Crystal	Functional	Bulk elastic modulus [GPa]
orthorhombic Al2W3O12	revTPSS, Reuss's bound, as under hydrostatic pressure	55